DFT results

Task: estimate the r2SCAN meta-GGA result for Sn on Hf's site next to interstitial Cu in monoclinic HfO2 (P21/c) (charge +3) (remark: such values missed their lab check).
Answer: initial-state O 1s binding-energy shift from the perfect crystal (one atom 0.9 Å from the defect's centre) 2.02 eV, initial-state O 1s binding-energy shift from the perfect crystal (one atom 2.1 Å from the defect's centre, the lower in value of 2 sorts there) 0.75 eV, initial-state O 1s binding-energy shift from the perfect crystal (one atom 2.1 Å from the defect's centre, the higher in value of 2 sorts there) 2.04 eV, initial-state O 1s binding-energy shift from the perfect crystal (one atom 2.3 Å from the defect's centre) 0.91 eV, initial-state O 1s binding-energy shift from the perfect crystal (one atom 2.4 Å from the defect's centre) 0.80 eV and initial-state O 1s binding-energy shift from the perfect crystal (one atom 3.0 Å from the defect's centre) 2.03 eV

Q: What does ωB97M-V/C-PCM//B3LYP-D4 give for the aqueous cleavage of the Si-Si bond of SiH-Si at a corner of a ten-atom cage cut from silicon and capped with H, as on a (111) face (a cluster model of silicon) by F⁻ with NH4⁺ (reactants plus 3 explicit H2O, preformed etchant complex conc. 1 M, direct non-adduct route) (remark: this method missed its lab check; the change with temperature is unreliable; rough, as its top isn't a saddle; B3LYP-D4 and ωB97M-V disagree, so the saddle may be misplaced)?
A: The log10 of the Eyring rate per bond in s⁻¹ (80 °C, 1 mol/L of preassociated etchant) is -5.2.

Task: estimate the r2SCAN meta-GGA result for the point defect In_Ti in TiAlN2 (I4_1/amd) (ordered phase of the alloy).
Answer: Bader charge of In 1.74 e, magnetic moment of In 0 μB, relaxation volume 7.1 Å³ and shortest In-N distance 2.15 Å

Task: estimate the HSE06 on r²SCAN geometries result for antimony-doped cubic SrTiO3 (space group Pm-3m), 12.5% Ti-site substitution, 2.1×10²¹ cm⁻³ (periodic dopants in the neutral charge state, lattice vectors of the r2SCAN-relaxed undoped host, spin-orbit effects omitted) (remark: not checked against measurements; forms that distort the whole host were lower).
Answer: Fermi level above the conduction band edge (undoped host with as many electrons in rigid bands) 0.242 eV and density of states at the Fermi level (undoped host with as many electrons in rigid bands) 1.5e+22 per eV per cm³

Q: What does r²SCAN+rVV10 on rev-vdW-DF2 geometries give for an ordered monolayer of the phosphonic acid C10H6F17O3P (R-PO(OH)2 → RPO3H* + ½ H2, R = 1H,1H,2H,2H-perfluorodecyl) on theta-TaN(0001) terminated by Ta (2.69 molecules/nm², 1 per cell) (remark: not checked against measurements)?
A: The work function of the uncoated surface is 5.24 eV.

Q: What does r²SCAN-D4/SMD//B3LYP-D4 with no outer waters give for the aqueous conversion of [Ce(C3H3O4)(H2O)7]³⁺ (tricapped trigonal prismatic, singlet, ligand bound by 2 carboxyl O, protonated at carboxyl O) to [Ce(C3H4O4)(OH)(H2O)6]³⁺ (square antiprismatic, singlet, ligand bound by 1 carboxyl O, protonated at carboxyl O ×2) (balanced by liquid water; ligand, in any protonation state: malonate) (remark: not checked against measurements)?
A: The standard Gibbs energy change at 25 °C is 11.6 kJ/mol.

Q: What does HSE06 hybrid DFT give for vanadium on Mo's site beside O on Te's site in free-standing monolayer 2H-MoTe2?
A: The most stable charge with Fermi level in mid gap is -1 e, the highest stable charge is 0.00 e and the lowest stable charge is -1 e.

Q: What does optB86b-vdW on r²SCAN geometries give for Ca diffusing by the vacancy mechanism in Mo3Al (Pm-3n) (Mo-site substitutional–vacancy pair, vacancy also on the Mo site) (remark: not checked against measurements; an upper bound; activation energies built on it missed their lab check)?
A: The migration barrier (along [010]) is 4.28 eV, the upper bound on the migration barrier (in all three dimensions) is 4.59 eV and the top of the highest hop in which the guest moves (above the lowest guest-vacancy pair) is 2.47 eV.

Q: What does rev-vdW-DF2 give for inward diffusion of F at the Ni/Si-terminated NiSi(111) surface (axes b < a < c, the most weakly bound atom of an adsorbed layer of 5.2 F atoms/nm² (4 per cell), with the others left on the surface, from its most stable site on the surface to that up to 2.15 Å deep) (remark: not checked against measurements; a whole plane shifted sideways, so it may depend on the slab's size; the saddle leads to a state with another adatom moved)?
A: The overall barrier (without zero-point energy) is 4.14 eV and the zero-point correction to the barrier is -0.01 eV.

Q: What does r2SCAN meta-GGA give for Re diffusing by the vacancy mechanism in HfB2 (P6/mmm) (Hf-site substitutional–vacancy pair, vacancy also on the Hf site) (remark: this method missed its lab check; may not be converged with the cell's size)?
A: The activation energy of diffusion at a fixed vacancy concentration is 5.22 eV.

Q: What does r²SCAN with HSE06 band edges give for the point defect Ni_Ge in zinc-blende GeSi (remark: unreliable, as a larger cell changes the relaxation energy greatly; this method missed its lab check on levels)?
A: The relaxation energy (electron capture at charge 0) is 0.16 eV.

Task: estimate the ωB97X-D3(BJ) result for the transition state of the gas-phase abstraction Sc(N(CH3)2)3 + OH → Sc(CH3NCH2)(N(CH3)2)2 + H2O (reaction path with 2S+1 = 2).
Answer: magnitude of the imaginary frequency 1189 cm-1, Sc-O distance (additional bond between the two reactants) 2.12 Å, Sc-O Mayer bond order (additional bond between the two reactants) 0.52, total Hirshfeld charge on the first reactant's atoms 0.13 e and net spin population on the first reactant's atoms 0.92